- CrCsSe₂ in R3̄m: r2SCAN+rVV10 volumetric mass density 5.50 g/cc, formation energy ΔEcp relative to the most competing phases -5 meV per atom, atomisation energy per atom 3.58 eV atom⁻¹
- calcium ferrite-type Al₂MgO₄ in Pnma: r²SCAN volumetric mass density 3.95 g/cc, formation energy ΔEcp relative to the most competing phases 90 meV per atom, atomisation energy per atom 6.06 eV atom⁻¹ [measured: Al2MgO4 (Fd-3m): cohesive energy 6.101 eV per atom; Al2MgO4 (spinel): density 3.6 g/cm³ (polycrystal, true density of electrofused product, pores excluded)]
- GeSi₃Te₆ in R3̄m: GGA-PBE volumetric mass density 2.79 g/cc, formation energy ΔEcp relative to the most competing phases 20 meV per atom, atomisation energy per atom 3.23 eV atom⁻¹
- Li3La3Sb4 in I-43d: r²SCAN volumetric mass density 6.02 g/cc, formation energy ΔEcp relative to the most competing phases 190 meV per atom, atomisation energy per atom 3.72 eV atom⁻¹
- Fe₂Sr₄O₇ in C2/m: r2SCAN+U volumetric mass density 5.12 g/cc
- FeCo₂Sb in Fm3̄m: r²SCAN volumetric mass density 9.13 g/cc, formation energy ΔEcp relative to the most competing phases 217 meV per atom, atomisation energy per atom 4.11 eV atom⁻¹, density of states at the Fermi level 1.08 per eV per atom
- PdRb₂P₂ in Cmcm: GGA-PBE volumetric mass density 3.77 g/cc, formation energy ΔEcp relative to the most competing phases -122 meV per atom, atomisation energy per atom 2.97 eV atom⁻¹
- FeY₂C₂ in Pnma: r²SCAN volumetric mass density 5.53 g/cc, formation energy ΔEcp relative to the most competing phases 80 meV per atom, atomisation energy per atom 5.92 eV atom⁻¹, density of states at the Fermi level 0.33 per eV per atom
- MnMg₃O₄ in Pm3̄m: r2SCAN+U volumetric mass density 4.05 g/cc, formation energy ΔEcp relative to the most competing phases 31 meV per atom
- PbSe in Pm3̄m: r2SCAN+rVV10 volumetric mass density 9.09 g/cc, formation energy ΔEcp relative to the most competing phases 238 meV per atom, atomisation energy per atom 3.33 eV atom⁻¹, density of states at the Fermi level 0.31 per eV per atom [measured: PbSe (Fm-3m): cohesive energy 523 kJ/mol, or 2.71 eV per atom (heats of formation); PbSe (cubic, Fm-3m): density 8.15 g/cm³]
- WNBr₃ in P1̄: r2SCAN+rVV10 volumetric mass density 5.26 g/cc, formation energy ΔEcp relative to the most competing phases 0 meV per atom, atomisation energy per atom 4.10 eV atom⁻¹
- Tm2O2S in P-3m1: GGA-PBE volumetric mass density 8.44 g/cc, formation energy ΔEcp relative to the most competing phases -89 meV per atom [measured: density 8.59 g/cm³ (X-ray)]
- Hg2MnF6 in P42/mnm: r2SCAN+U volumetric mass density 6.83 g/cc, formation energy ΔEcp relative to the most competing phases 47 meV per atom
- Sr2Rh3ZnP4 in C222: r²SCAN volumetric mass density 6.00 g/cc, formation energy ΔEcp relative to the most competing phases 151 meV per atom, atomisation energy per atom 4.38 eV atom⁻¹, density of states at the Fermi level 0.60 per eV per atom
- CdCs₂I₂Cl₄ in P4/mmm: r2SCAN+rVV10 volumetric mass density 3.44 g/cc, formation energy ΔEcp relative to the most competing phases 44 meV per atom, atomisation energy per atom 2.74 eV atom⁻¹
- FeNiO₃ in R32: r2SCAN+rVV10 volumetric mass density 5.77 g/cc, formation energy ΔEcp relative to the most competing phases 57 meV per atom, atomisation energy per atom 5.05 eV atom⁻¹, density of states at the Fermi level 0.52 per eV per atom
- CdCs₂IBr₃ in Cc: r2SCAN+rVV10 volumetric mass density 4.19 g/cc, formation energy ΔEcp relative to the most competing phases 35 meV per atom, atomisation energy per atom 2.81 eV atom⁻¹
- CdNi₂Mg₅Sm₂ in C2/m: r²SCAN volumetric mass density 5.09 g/cc, formation energy ΔEcp relative to the most competing phases 26 meV per atom, density of states at the Fermi level 0.52 per eV per atom
- Ti₈C₅ in R3̄m: r²SCAN volumetric mass density 4.58 g/cc, formation energy ΔEcp relative to the most competing phases 21 meV per atom, atomisation energy per atom 6.66 eV atom⁻¹, density of states at the Fermi level 0.34 per eV per atom
- RbK2TbV2O8 in P-3m1: r2SCAN+rVV10 volumetric mass density 3.99 g/cc, formation energy ΔEcp relative to the most competing phases 3 meV per atom
- Y3URu4 in I-43m: GGA-PBE volumetric mass density 9.63 g/cc, formation energy ΔEcp relative to the most competing phases 27 meV per atom, atomisation energy per atom 6.02 eV atom⁻¹, density of states at the Fermi level 0.58 per eV per atom
- Ti3Co2Si3 in Cmcm: GGA-PBE volumetric mass density 5.25 g/cc, formation energy ΔEcp relative to the most competing phases 34 meV per atom, atomisation energy per atom 5.72 eV atom⁻¹, density of states at the Fermi level 0.89 per eV per atom
- FeNi₂SbO₆ in R3̄: r2SCAN+U volumetric mass density 6.16 g/cc, formation energy ΔEcp relative to the most competing phases 22 meV per atom
- Pb₅Hg₂Rh₃Cs₂ in P6̄2m: r²SCAN volumetric mass density 8.75 g/cc, formation energy ΔEcp relative to the most competing phases 10 meV per atom, atomisation energy per atom 2.95 eV atom⁻¹, density of states at the Fermi level 0.32 per eV per atom